DFT results

Calculations on the Lu-Ir compound Lu₅Ir₂ [C2/c] (r2SCAN-relaxed structure, b < c < a) with r2SCAN + Boltzmann transport with a constant mean free path (remark: this method missed its lab check) yield a 1/(e·abs(mean RH)) at 295 K of 1.16 ×10²² cm⁻³ and a Hall-effect mobility at 295 K per nm of carrier mean free path of 1.71 cm²/Vs. Calculations on B-substituted Ru(101̄0) (one host atom replaced in the top layer) with RPBE on rescaled rev-vdW-DF2 geometries (remark: the same calculation in rev-vdW-DF2 missed its lab check on pure metals) yield an energy change on replacing one ruthenium atom with boron drawn from gaseous BH₃ less 3/2 H₂, the removed atom going to solid ruthenium of -1.00 eV and an energy of the impurity at this site relative to the same kind of site 4.6 Å deep (negative means more stable here) of -2.09 eV. Calculations on HfBr₄ adsorbed on silicon (100)-(2×1) terminated with one Cl per dimer atom (non-dissociative adsorption, θ = 0.85 nm⁻²) with ωB97M-V//r2SCAN+rVV10 (remark: not checked against measurements; at best metastable, as a reacted form is lower in r2SCAN+rVV10) yield an E_slab+ads − E_slab − E_ads,free of -0.44 eV. With transition-state theory on ωB97M-V//r2SCAN+rVV10, we obtain for the reaction Ru(tmm)(CO)3 → Ru(tmm)(CO)2* + CO (Ru(tmm)(CO)3 = tricarbonyl(trimethylenemethane)ruthenium) at a full inhibitor layer of HCOOH (bound by HCOOH + OH* → CHO2* + H2O; 1.4 per nm²), less one molecule per cell, on methylated amorphous SiO2 (a model of SiOCH), with 2.8 Si-CH3 and 1.4 OH per nm² (1.45 nm² cell, gas at 10 Pa) (remark: not checked against measurements; an unconfirmed saddle; one patch of a glass that a learned potential made; the slab may have a lower form; with estimated vibrations) a kB T² d ln k/dT for the reaction from the adsorbed state at 250 °C of 1.62 eV, a log k (base 10, k in s⁻¹) for the surface reaction from the adsorbed state at 250 °C of -2.6, a log10 of the rate constant of the reverse reaction in s⁻¹ at 250 °C of 8.1 and a log10 γ (γ = reaction probability per collision) at 250 °C of -15.7. Calculations on a rutile-type TiO₂–GeO₂ superlattice with (001) interfaces (layers alternately 2 and 1 cation planes thick, stress-free, space group P21/c, a ≤ b in the ideal rutile setting, mechanically clamped single-domain response at 0 K) with PBEsol (remark: the same calculation in r2SCAN+rVV10 missed its lab check; undoped rutile TiO2 comes out much too soft) yield an average static permittivity ⟨εs⟩ of 60.1, a cross-plane static dielectric constant κ of 54.2, an εs along a of 68.1, a static κ along the b axis of 57.9 and a c-axis static dielectric constant of 54.2. Calculations on acetone adsorbed on Co(0001), with a full layer of H in fcc hollows (coverage 1.19 per nm², reacted: C3H7O (with H from the surface, on Co)) with rev-vdW-DF2 (remark: not checked against measurements; other products may be lower) yield a reactive adsorption energy E_ads vs. gas-phase adsorbate (more negative = stronger binding) of -0.65 eV. Calculations on an In atom (bonded to 5 O at 2.10 to 2.17 Å) in amorphous InGaZnO₄ generated with a cooling rate of 270 K/ps (defect-free, melt-quenched sample 1) with r2SCAN with semicore states (remark: such values missed their lab check, which had only other elements; a learned potential made the glass; the sign means little, as η is near 1) yield an indium-115 quadrupolar coupling C_Q of 158 MHz. Calculations on polar orthorhombic (Pca21) ZrO2 with Al on 6.25% of the cation sites and Ta on 6.25% of the cation sites ((001) film at -2% biaxial strain, one quasi-random Zr28Al2Ta2O64 cell) with r2SCAN+rVV10 yield an effective coordination number (ECN) of O of 3.3 and a mean bond length at O sites of 2.103 Å.